TiV5 [C2/m] by DFT (r2SCAN) -> lowest Γ-point phonon frequency excluding acoustic modes (imaginary reported as negative) 125.6 1/cm
stannite Cu2CdSiTe4 [I-42m], (001) in-plane biaxial strain of +0.5% by DFT-PBEsol -> lowest Γ-point phonon frequency excluding acoustic modes (imaginary reported as negative) 41.68 1/cm
ScAgZnAl [F-43m], +2% biaxial strain in the (001) plane by DFT-PBEsol -> lowest Γ-point phonon frequency excluding acoustic modes (imaginary reported as negative) 118.2 1/cm
Cu2Ag3 [Immm] by EAM (force field) -> lowest Γ-point phonon frequency excluding acoustic modes (imaginary reported as negative) 61.20 1/cm
Na7SbO6 [R3] by DFT-PBEsol -> lowest Γ-point phonon frequency excluding acoustic modes (imaginary reported as negative) 71.94 1/cm, ε∞ (isotropic average) 3.206, polarization-averaged long-wavelength refractive index 1.791, refractive index difference ne − no -0.003
Ti2CAs [P63/mmc] by SevenNet-0 (machine-learned potential) -> lowest Γ-point phonon frequency excluding acoustic modes (imaginary reported as negative) 101.1 1/cm
SrInAlTeSe3 [Aem2] by DFT-PBEsol -> lowest Γ-point phonon frequency excluding acoustic modes (imaginary reported as negative) 44.55 1/cm, ε∞ (isotropic average) 7.223, polarization-averaged long-wavelength refractive index 2.688
InGa2BSb3P [Cm], (010) in-plane biaxial strain of -1% by DFT-PBEsol -> lowest Γ-point phonon frequency excluding acoustic modes (imaginary reported as negative) 22.38 1/cm
Al4Se3S2 [C2/m] by DFT (r2SCAN) -> lowest Γ-point phonon frequency excluding acoustic modes (imaginary reported as negative) 99.29 1/cm
GaAlAsSb [Pmc21], (100) in-plane biaxial strain of -0.5% by hybrid DFT (HSE06) -> lowest Γ-point phonon frequency excluding acoustic modes (imaginary reported as negative) 53.14 1/cm
C2ClNO [P-1], at p = 1.5 GPa by r²SCAN+D3(BJ) -> lowest Γ-point phonon frequency excluding acoustic modes (imaginary reported as negative) 77.79 1/cm
SrB2HfO6 [R-3c], constrained to the BaB2HfO6 lattice by DFT (r2SCAN) -> lowest Γ-point phonon frequency excluding acoustic modes (imaginary reported as negative) 36.09 1/cm, ε∞ (isotropic average) 3.078, polarization-averaged long-wavelength refractive index 1.754, refractive index difference ne − no -0.147
Li5NBr2 [Immm], at p = 8 GPa by DFT (r2SCAN) -> lowest Γ-point phonon frequency excluding acoustic modes (imaginary reported as negative) 102.1 1/cm, ε∞ (isotropic average) 3.736, polarization-averaged long-wavelength refractive index 1.933
SnTaS3Se [P3m1] by rev-vdW-DF2 -> lowest Γ-point phonon frequency excluding acoustic modes (imaginary reported as negative) 27.21 1/cm
BaSr3Ni4Si4 [I4mm], (100) in-plane biaxial strain of +0.75% by PET-OMAD-S (machine-learned potential) -> lowest Γ-point phonon frequency excluding acoustic modes (imaginary reported as negative) 56.92 1/cm
Cd3ZnS3Te [P3m1], (0001) in-plane biaxial strain of -1.5% by Stillinger-Weber (force field) -> lowest Γ-point phonon frequency excluding acoustic modes (imaginary reported as negative) 47.24 1/cm
TiNH [F-43m] by DFT (r2SCAN) -> lowest Γ-point phonon frequency excluding acoustic modes (imaginary reported as negative) -75.17 1/cm
BaSr3O4 [Pm-3m] by LDA+SOC -> lowest Γ-point phonon frequency excluding acoustic modes (imaginary reported as negative) 68.85 1/cm
Ni3Sb [Pm-3m] by hybrid DFT (HSE06) -> lowest Γ-point phonon frequency excluding acoustic modes (imaginary reported as negative) 151.2 1/cm
MgGeP2O8 [C2/m], uniaxial [001] strain of -1% by DFT-PBEsol -> lowest Γ-point phonon frequency excluding acoustic modes (imaginary reported as negative) 155.3 1/cm, ε∞ (isotropic average) 3.132, polarization-averaged long-wavelength refractive index 1.770
Sn3Pt2S8Se2 [P3m1], -1.5% uniaxial strain along [11-20], other dimensions held by r²SCAN+D3(BJ) -> lowest Γ-point phonon frequency excluding acoustic modes (imaginary reported as negative) 14.70 1/cm
MnFe2Co3 [P4/mmm], (110) in-plane biaxial strain of -1.2% by DFT (r2SCAN) -> lowest Γ-point phonon frequency excluding acoustic modes (imaginary reported as negative) 157.1 1/cm
MgAl2O4 spinel [Fd-3m] by DFT (r2SCAN) -> lowest Γ-point phonon frequency excluding acoustic modes (imaginary reported as negative) 270.2 1/cm, lattice thermal conductivity (κxx + κyy + κzz)/3 at 300 K 37.52 W/m-K, mean κ_lat of the monoisotopic crystal at T = 300 K 38.02 W/m-K [measured: thermal conductivity 15.1 W/(m K) (spinel, ceramic)]
Ga4BAs5 [I-4m2], -1% uniaxial strain along [100] by hybrid DFT (HSE06) -> lowest Γ-point phonon frequency excluding acoustic modes (imaginary reported as negative) 64.62 1/cm